Calculated properties

At the DFT (r2SCAN) level, Ge substituting for Si in SrSi2 (space group P4132) (6.25% Ge) shows a lattice constant a of 6.556 angstrom, a doped-site bond distance d_avg, averaged over the 3 nearest neighbours of 2.461 angstrom and a relative change in volume per atom of 0.777 %. At the DFT (PBEsol) level, the (11-20) surface of HfWN2 (space group P-6m2) (5.5 Å film) shows a WF of 3.2 eV. According to MACE-MPA-0+D3(BJ) (machine-learned potential), a sheet of 1T-HfS2 (space group P-3m1) (1 layer) has an energy of cleavage of 0.4 J m-2. At the DFT (LDA) level, the (11-20) surface of Ga3AlN4 (space group P3m1) (4.7 Å film) shows an E_vac − E_CBM of 4.4 eV. According to PBE+D3(BJ), SiSSe (space group P3m1) has an atomic volume of 19 Å3/atom. At the HSEsol level, a neutral Se vacancy (site 1 of 3) in W2SSe3 (space group P3m1) (24-atom cell) shows a computed width of the largest electronic gap close to E_F of 1.067 eV and a computed E_gap (HOMO-LUMO) of 1.067 eV. According to hybrid DFT (HSE06), N substituting for O (site 4 of 4) in YScSi2O7 (space group C2) (14.3% N) has a computed E_gap (HOMO-LUMO) of 3.098 eV, a total spin magnetic moment of the cell of 1 μ_B and a largest on-site spin moment of 0.568 μ_B. According to DFT (LDA), a neutral Al-on-Te antisite (4-fold site) in NaAlTe2 (space group Amm2) (36-atom cell) has a DOS within ~0.4 eV of E_F of 0.387 states/eV per atom. At the r2SCAN+D3(BJ) level, a neutral Al-on-As antisite (Al(As)) (next to 1 Al and 3 B) in BAl₃P₂As₂ (space group #156) (32-atom simulation cell, with respect to the elemental phases) (remark: doubtful: it includes the strain energy of another functional's geometry) shows a formation energy of 2.1 eV. At the LDA (VWN) level, W₂HfTiO₈ (space group #47) shows a DOS within ~0.4 eV of E_F of 0.465 states/eV per atom. At the LAK level, a Cd-for-Al substitution (Cd(Al)) in Cr₄GaAlC₂ (space group #187) (1-in-4 replacement) shows a DOS within ~0.4 eV of E_F of 0.674 states/eV per atom. According to DFT (r2SCAN), Rh (space group #225) has a DOS within ~0.2 eV of E_F of 1.205 states/eV per atom and a Fermi-surface average of v_F of 6.539 10⁵ m/s. According to DFT (r2SCAN), TiCo (space group #123) has a DOS within ~0.4 eV of E_F of 0.610 states/eV per atom, a spin polarisation of the electronic states near the Fermi level of 64.32 % and a largest on-site spin moment of 1.288 μ_B. At the DFT (PBE) level, a neutral Si vacancy in GeSiO4 (space group P21) (24-atom cell, from the pure elements) (remark: doubtful: it includes the strain energy of another functional's geometry) shows a formation energy of 14.9 eV. At the PBE+D3(BJ) level, the (0001) rhombohedral Bi surface (space group #166) (d_slab = 15.5 Å) (remark: doubtful) shows a DOS within ~0.2 eV of E_F of 0.136 states/eV per atom. According to DFT (PBEsol), the (010) ordered Si₀.₅Sn₀.₅ surface (space group #38) (H-terminated 8.4 Å slab) has a computed E_gap of 1.1 eV.